## aqueous-phase ligand exchange between [BF₂(OH)(H₂O)] and HF yielding [BF₃(H₂O)] + H₂O
r2SCAN-D4/SMD//B3LYP-D4 with 12 explicit outer waters results
remark: not checked against measurements, and ωB97M-V/SMD's mean absolute error on binding constants is 1.8 log units
log10 of the equilibrium constant at 25 °C: 1.5

## the aqueous equilibrium [Sb(OH)4]⁻ + C6H6O2 ⇌ [Sb(C6H4O2)(OH)2]⁻ + 2 H2O, ligand, in any protonation state: catecholate
ωB97M-V/C-PCM//B3LYP-D4 with no outer waters results
remark: not checked against measurements, and ωB97M-V/SMD's mean absolute error on binding constants is 8.1 log units
log10 of the equilibrium constant at 25 °C: 10.2

## reaction of [SiF₂(OH)₃]⁻ with HF in water to give [SiF₃(OH)₂]⁻ and H₂O
r2SCAN-D4/SMD//B3LYP-D4 with no outer waters results
remark: not checked against measurements, and ωB97M-V/SMD's mean absolute error on binding constants is 8.1 log units
log10 of the equilibrium constant at 25 °C: 8.3

## aqueous-phase ligand exchange between [Zr(OH)₄(H₂O)₂] and CH₂O₂ yielding [Zr(CHO₂)(OH)₃(H₂O)₂] + H₂O, ligand, in any protonation state: formate
r2SCAN-D4/SMD//B3LYP-D4 with 12 explicit outer waters results
remark: not checked against measurements, and ωB97M-V/SMD's mean absolute error on binding constants is 1.8 log units
log10 of the equilibrium constant at 25 °C: 4.3